Simulation summary

Formula, Symmetry, Method, Result, expt.
C2Cl4F2, "P2_1/c, no. 14", rev-vdW-DF2, ρ_calc 2.14 g/cm3; E_compound − E_competing phases 45 meV/atom, -
β-B2O3, "Cmc2_1, no. 36", DFT (r2SCAN), ρ_calc 3.10 g/cm3; E_compound − E_competing phases 11 meV/atom; cohesive energy (E_coh) 6.71 eV per atom, "density 3.11 g/cm³ (B2O3-II); B2O3 (phase not stated): cohesive energy 754.43 kcal/mol (single crystal, atomization enthalpy at 298.15 K)"
aluminum bismuth arsenide Al8BiAs7, "F-43m, no. 216", r²SCAN+rVV10, ρ_calc 4.15 g/cm3; E_compound − E_competing phases 38 meV/atom; cohesive energy (E_coh) 3.86 eV per atom, -
barium magnesium antimonide BaMg2Sb2, "P-3m1, no. 164", r²SCAN+rVV10, ρ_calc 4.44 g/cm3; E_compound − E_competing phases -112 meV/atom; cohesive energy (E_coh) 3.25 eV per atom, "density 4.47 g/cm³ (Al2CaSi2 type, X-ray density)"
EuMo2Ge2N, P4/mmm, DFT (r2SCAN), ρ_calc 8.46 g/cm3; E_compound − E_competing phases 4 meV/atom; cohesive energy (E_coh) 4.88 eV per atom; D(EF) 0.64 per eV per atom, -
RbZnSn3 intermetallic, "Cmcm, no. 63", DFT (r2SCAN), ρ_calc 5.79 g/cm3; E_compound − E_competing phases 70 meV/atom; cohesive energy (E_coh) 2.55 eV per atom; D(EF) 0.27 per eV per atom, -
MgRuO4, P2/c, DFT (r2SCAN), ρ_calc 4.89 g/cm3; E_compound − E_competing phases 43 meV/atom; cohesive energy (E_coh) 4.83 eV per atom, -
lutetium tantalum carbide LuTaC2, "R-3m, no. 166", DFT (r2SCAN), ρ_calc 12.68 g/cm3; E_compound − E_competing phases -97 meV/atom; cohesive energy (E_coh) 7.63 eV per atom; D(EF) 0.13 per eV per atom, -
Dy4MgCo intermetallic, "F-43m, no. 216", DFT (r2SCAN), ρ_calc 7.96 g/cm3; D(EF) 0.83 per eV per atom, -
BaTi(PO4)2, C2/m, DFT (r2SCAN), ρ_calc 3.74 g/cm3; E_compound − E_competing phases -33 meV/atom; cohesive energy (E_coh) 5.99 eV per atom, -
Heusler Rh2MnSn, Fm-3m, DFT (r2SCAN), ρ_calc 10.31 g/cm3; cohesive energy (E_coh) 4.94 eV per atom; D(EF) 0.29 per eV per atom, -
MnAl5 intermetallic, "P-62m, no. 189", DFT (r2SCAN), ρ_calc 3.54 g/cm3; E_compound − E_competing phases 60 meV/atom; cohesive energy (E_coh) 3.63 eV per atom; D(EF) 0.41 per eV per atom, -
TlCr3S5, C2/m, DFT (r2SCAN), ρ_calc 5.00 g/cm3; E_compound − E_competing phases -12 meV/atom; cohesive energy (E_coh) 4.01 eV per atom, -
Cs3PSe4, "Pnma, no. 62", DFT (r2SCAN), ρ_calc 4.05 g/cm3; E_compound − E_competing phases -45 meV/atom; cohesive energy (E_coh) 3.04 eV per atom, -
rubidium indium telluride RbInTe2, "I4/mcm, no. 140", r²SCAN+rVV10, ρ_calc 5.27 g/cm3; E_compound − E_competing phases -83 meV/atom; cohesive energy (E_coh) 3.02 eV per atom, -
chromium cobalt boride Cr9CoB6, "I4/m, no. 87", DFT (r2SCAN), ρ_calc 6.72 g/cm3; E_compound − E_competing phases 44 meV/atom; cohesive energy (E_coh) 4.85 eV per atom; D(EF) 0.54 per eV per atom, -
Cu3MgV4O14, P1, r²SCAN+U, ρ_calc 3.64 g/cm3; E_compound − E_competing phases 4 meV/atom, -
vanadium ruthenium boride V2RuB2, "Cmmm, no. 65", DFT (r2SCAN), ρ_calc 7.52 g/cm3; E_compound − E_competing phases 12 meV/atom; cohesive energy (E_coh) 6.31 eV per atom; D(EF) 0.61 per eV per atom, -
La3Rh2In3, P-62m, DFT (r2SCAN), ρ_calc 7.82 g/cm3; E_compound − E_competing phases 75 meV/atom; cohesive energy (E_coh) 4.45 eV per atom; D(EF) 0.67 per eV per atom, -
Fe4Pt intermetallic, "I4/mmm, no. 139", DFT (r2SCAN), ρ_calc 10.96 g/cm3; E_compound − E_competing phases 33 meV/atom; cohesive energy (E_coh) 5.01 eV per atom; D(EF) 0.65 per eV per atom, -
BPS4, I222, r²SCAN+rVV10, ρ_calc 2.17 g/cm3; E_compound − E_competing phases 12 meV/atom; cohesive energy (E_coh) 4.05 eV per atom, "density 1.98 g/cm³ (α, orthorhombic, experimental, not X-ray)"
tantalum iridium silicide TaIrSi, "Pnma, no. 62", DFT (r2SCAN), ρ_calc 15.14 g/cm3; E_compound − E_competing phases -172 meV/atom; cohesive energy (E_coh) 7.46 eV per atom; D(EF) 0.17 per eV per atom, -
zinc manganese chromium selenide Zn3MnCr8Se16, "R3m, no. 160", DFT (r2SCAN), ρ_calc 5.43 g/cm3; E_compound − E_competing phases 0 meV/atom; cohesive energy (E_coh) 3.59 eV per atom, -
Al, "P6/mmm, no. 191", DFT (r2SCAN), ρ_calc 2.01 g/cm3; E_compound − E_competing phases 348 meV/atom; cohesive energy (E_coh) 3.24 eV per atom; D(EF) 0.51 per eV per atom, Al (Fm-3m): cohesive energy 3.34 eV per atom (at 0 K); Al (phase not stated): density 2720 kg/m³ (150 K)